Calculated properties

the aqueous conversion of [Ru(C4H4O5)(H2O)4]⁺ (octahedral, doublet, ligand bound by 1 alcohol O and 1 carboxyl O, protonated at carboxyl O) to [Ru(C4H5O5)(OH)(H2O)4]⁺ (octahedral, doublet, ligand bound by 1 carboxyl O, protonated at alcohol O and carboxyl O) (balanced by liquid water; ligand, in any protonation state: L-malate) was studied in PBE0-D3(BJ)/SMD//B3LYP-D4 with no outer waters (remark: not checked against measurements), where its Gibbs energy change under standard-state conditions at 25 °C equals 26.6 kJ/mol.

the aqueous conversion of [Fe(C6H5N3)(H2O)5]³⁺ (octahedral, sextet, ligand bound by 1 ring N, protonated at ring N) to [Fe(C6H6N3)(OH)(H2O)4]³⁺ (octahedral, sextet, ligand bound by 1 ring N, protonated at ring N ×2) (balanced by liquid water; ligand, in any protonation state: benzotriazole) was studied in ωB97M-V/SMD//B3LYP-D4 with no outer waters (remark: not checked against measurements), where its Gibbs energy change under standard-state conditions at 25 °C equals 33.2 kJ/mol.

the aqueous conversion of [As(H2PO4)(OH)2] (trigonal pyramidal, singlet, ligand bound by 1 phosphoryl O, protonated at phosphoryl O ×2) to [As(H2PO4)(OH)2(H2O)] (seesaw, singlet, ligand bound by 1 phosphoryl O, protonated at phosphoryl O ×2) (balanced by liquid water; ligand, in any protonation state: phosphate) was studied in ωB97M-V/SMD//B3LYP-D4 with no outer waters (remark: not checked against measurements), where its Gibbs energy change under standard-state conditions at 25 °C equals 15.6 kJ/mol.

Within ωB97M-V/SMD//B3LYP-D4 with 12 explicit outer waters and a learned potential's vibrations, the aqueous conversion of [Ga(C3H5NO2S)(H2O)3]⁺ (octahedral, singlet, ligand bound by 1 amine N, 1 carboxyl O and 1 thiol S) to [Ga(C3H6NO2S)(OH)(H2O)3]⁺ (octahedral, singlet, ligand bound by 1 amine N and 1 carboxyl O, protonated at thiol S) (balanced by liquid water; ligand, in any protonation state: L-cysteinate) (remark: not checked against measurements; unsure by about 10 kJ/mol) is found to have a Gibbs energy change under standard-state conditions at 25 °C of 6.0 kJ/mol.

Within LC-ωPBE-D3(BJ)/SMD//B3LYP-D4 with no outer waters, the aqueous conversion of [Ti(C4H5NO4)(OH)2(H2O)] (distorted octahedral, singlet, ligand bound by 1 amine N and 2 carboxyl O) to [Ti(C4H5NO4)(OH)2] (square pyramidal, singlet, ligand bound by 1 amine N and 2 carboxyl O) (balanced by liquid water; ligand, in any protonation state: iminodiacetate) (remark: not checked against measurements) is found to have a Gibbs energy change under standard-state conditions at 25 °C of 7.2 kJ/mol.

the aqueous conversion of [Hf(C4H3O6)(OH)(H2O)3] (capped octahedral, singlet, ligand bound by 1 alcohol O and 2 carboxyl O, protonated at alcohol O) to [Hf(C4H4O6)(OH)2(H2O)] (octahedral, singlet, ligand bound by 1 alcohol OH and 2 carboxyl O, protonated at alcohol O and coordinated alcohol O) (balanced by liquid water; ligand, in any protonation state: L-tartrate) was studied in LC-ωPBE-D3(BJ)/SMD//B3LYP-D4 with no outer waters (remark: not checked against measurements), where its Gibbs energy change under standard-state conditions at 25 °C equals -6.0 kJ/mol.

the aqueous conversion of [Cu(C2H8N2)(H2O)]⁺ (distorted trigonal planar, singlet, ligand bound by 2 amine N) to [Cu(C2H8N2)(H2O)2]⁺ (T-shaped, singlet, ligand bound by 1 amine N) (balanced by liquid water; ligand, in any protonation state: ethylenediamine) was studied in r²SCAN-D4/SMD//B3LYP-D4 with no outer waters (remark: not checked against measurements), where its Gibbs energy change under standard-state conditions at 25 °C equals 19.6 kJ/mol.

Within PBE0-D3(BJ)/SMD//B3LYP-D4 with no outer waters, the aqueous conversion of [GeF4(OH)(H2O)]⁻ (octahedral, singlet) to [GeF4(OH)]⁻ (trigonal bipyramidal, singlet) (balanced by liquid water) (remark: not checked against measurements) is found to have a Gibbs energy change under standard-state conditions at 25 °C of -9.4 kJ/mol.

the aqueous conversion of [Fe(C2H3O2)2(H2O)4]⁺ (octahedral, sextet, ligand bound by 2 carboxyl O) to [Fe(C2H3O2)2(H2O)3]⁺ (pentagonal bipyramidal, sextet, ligand bound by 4 carboxyl O) (balanced by liquid water; ligand, in any protonation state: acetate) was studied in ωB97M-V/SMD//B3LYP-D4 with 12 explicit outer waters and a learned potential's vibrations (remark: not checked against measurements; unsure by about 10 kJ/mol), where its Gibbs energy change under standard-state conditions at 25 °C equals 4.0 kJ/mol.

Within ωB97M-V/SMD//B3LYP-D4 with no outer waters, the aqueous conversion of [Ca(HO2)(OH)(H2O)5] (distorted pentagonal bipyramidal, singlet, ligand bound by 1 OH, protonated at coordinated O) to [Ca(HO2)(OH)(H2O)6] (square antiprismatic, singlet, ligand bound by 1 O, protonated at O) (balanced by liquid water; ligand, in any protonation state: peroxide) (remark: not checked against measurements) is found to have a Gibbs energy change under standard-state conditions at 25 °C of 18.8 kJ/mol.

the aqueous conversion of [Ca(C2H4NO2)(H2O)5]⁺ (pentagonal bipyramidal, singlet, ligand bound by 2 carboxyl O) to [Ca(C2H4NO2)(H2O)6]⁺ (capped trigonal prismatic, singlet, ligand bound by 1 carboxyl O) (balanced by liquid water; ligand, in any protonation state: glycinate) was studied in ωB97M-V/SMD//B3LYP-D4 with no outer waters (remark: not checked against measurements), where its Gibbs energy change under standard-state conditions at 25 °C equals 5.7 kJ/mol.

the aqueous conversion of [NbO(OH)3(H2O)2] (distorted octahedral, singlet) to [NbO(OH)3] (tetrahedral, singlet) (balanced by liquid water) was studied in LC-ωPBE-D3(BJ)/SMD//B3LYP-D4 with no outer waters (remark: not checked against measurements), where its Gibbs energy change under standard-state conditions at 25 °C equals -9.0 kJ/mol.

the aqueous conversion of [Sn(C5H7O2)(H2O)2]⁺ (distorted seesaw, singlet, ligand bound by 2 carbonyl O) to [Sn(C5H7O2)(H2O)3]⁺ (square pyramidal, singlet, ligand bound by 2 carbonyl O) (balanced by liquid water; ligand, in any protonation state: acetylacetonate) was studied in ωB97M-V/SMD//B3LYP-D4 with no outer waters (remark: not checked against measurements), where its Gibbs energy change under standard-state conditions at 25 °C equals 15.9 kJ/mol.

Within LC-ωPBE-D3(BJ)/SMD//B3LYP-D4 with no outer waters, the aqueous conversion of [Pb(C6H5O7)(H2O)2]⁻ (roughly square pyramidal, singlet, ligand bound by 1 alcohol OH and 2 carboxyl O, protonated at coordinated alcohol O) to [Pb(C6H5O7)(H2O)]⁻ (seesaw, singlet, ligand bound by 1 alcohol OH and 2 carboxyl O, protonated at coordinated alcohol O) (balanced by liquid water; ligand, in any protonation state: citrate) (remark: not checked against measurements) is found to have a Gibbs energy change under standard-state conditions at 25 °C of -6.6 kJ/mol.

the aqueous conversion of [Mn(OH)4(H2O)2]⁻ (octahedral, quintet) to [Mn(OH)4(H2O)]⁻ (square pyramidal, quintet) (balanced by liquid water) was studied in ωB97M-V/SMD//B3LYP-D4 with 12 explicit outer waters and a learned potential's vibrations (remark: not checked against measurements; unsure by about 10 kJ/mol), where its Gibbs energy change under standard-state conditions at 25 °C equals 5.0 kJ/mol.

Within ωB97M-V/SMD//B3LYP-D4 with no outer waters, the aqueous conversion of [NbO2(OH)3]²⁻ (distorted trigonal bipyramidal, singlet) to [NbO(OH)5]²⁻ (octahedral, singlet) (balanced by liquid water) (remark: not checked against measurements) is found to have a Gibbs energy change under standard-state conditions at 25 °C of 5.5 kJ/mol.

Within LC-ωPBE-D3(BJ)/SMD//B3LYP-D4 with no outer waters, the aqueous conversion of [Zn(NH3)3(H2O)3]²⁺ (distorted octahedral, singlet) to [Zn(NH3)3(H2O)]²⁺ (tetrahedral, singlet) (balanced by liquid water) (remark: not checked against measurements) is found to have a Gibbs energy change under standard-state conditions at 25 °C of -33.1 kJ/mol.

Within PBE0-D3(BJ)/SMD//B3LYP-D4 with no outer waters, the aqueous conversion of [Sb(HPO4)(OH)2(H2O)]⁻ (seesaw, singlet, ligand bound by 1 phosphoryl O, protonated at phosphoryl O) to [Sb(H2PO4)(OH)3]⁻ (seesaw, singlet, ligand bound by 1 phosphoryl O, protonated at phosphoryl O ×2) (balanced by liquid water; ligand, in any protonation state: phosphate) (remark: not checked against measurements) is found to have a Gibbs energy change under standard-state conditions at 25 °C of -3.7 kJ/mol.

the aqueous conversion of [Ca(OH)2(H2O)6] (distorted dodecahedral, singlet) to [Ca(OH)2(H2O)4] (octahedral, singlet) (balanced by liquid water) was studied in r²SCAN-D4/SMD//B3LYP-D4 with no outer waters (remark: not checked against measurements), where its Gibbs energy change under standard-state conditions at 25 °C equals 14.2 kJ/mol.

the aqueous conversion of [Ga(HO2)3(H2O)2] (trigonal bipyramidal, singlet, ligand bound by 3 O, protonated at O ×3) to [Ga(HO2)2(H2O2)(OH)(H2O)] (trigonal bipyramidal, singlet, ligand bound by 2 O and 1 OH, protonated at O ×3 and coordinated O) (balanced by liquid water; ligand, in any protonation state: peroxide) was studied in r²SCAN-D4/SMD//B3LYP-D4 with no outer waters (remark: not checked against measurements), where its Gibbs energy change under standard-state conditions at 25 °C equals 4.9 kJ/mol.

the aqueous conversion of [FeF3(H2O)3] (octahedral, sextet) to [FeF3(H2O)2] (trigonal bipyramidal, sextet) (balanced by liquid water) was studied in ωB97M-V/SMD//B3LYP-D4 with no outer waters (remark: not checked against measurements), where its Gibbs energy change under standard-state conditions at 25 °C equals 9.1 kJ/mol.

Within PBE0-D3(BJ)/SMD//B3LYP-D4 with no outer waters, the aqueous conversion of [Cu(C3H10N2)(H2O)]⁺ (distorted trigonal planar, singlet, ligand bound by 2 amine N) to [Cu(C3H10N2)(H2O)2]⁺ (tetrahedral, singlet, ligand bound by 2 amine N) (balanced by liquid water; ligand, in any protonation state: 1,3-diaminopropane) (remark: not checked against measurements) is found to have a Gibbs energy change under standard-state conditions at 25 °C of 9.1 kJ/mol.

Within r²SCAN-D4/SMD//B3LYP-D4 with no outer waters, the aqueous conversion of [Cu(C6H6NO6)(H2O)]²⁻ (roughly tetrahedral, singlet, ligand bound by 1 amine N and 2 carboxyl O) to [Cu(C6H6NO6)]²⁻ (tetrahedral, singlet, ligand bound by 1 amine N and 3 carboxyl O) (balanced by liquid water; ligand, in any protonation state: nitrilotriacetate) (remark: not checked against measurements) is found to have a Gibbs energy change under standard-state conditions at 25 °C of 5.9 kJ/mol.

Within ωB97M-V/SMD//B3LYP-D4 with no outer waters, the aqueous conversion of [In(C6H5O2)(H2O)5]²⁺ (octahedral, singlet, ligand bound by 1 phenolic O, protonated at phenolic O) to [In(C6H5O2)(H2O)4]²⁺ (octahedral, singlet, ligand bound by 1 phenolic O and 1 phenolic OH, protonated at coordinated phenolic O) (balanced by liquid water; ligand, in any protonation state: catecholate) (remark: not checked against measurements) is found to have a Gibbs energy change under standard-state conditions at 25 °C of -4.9 kJ/mol.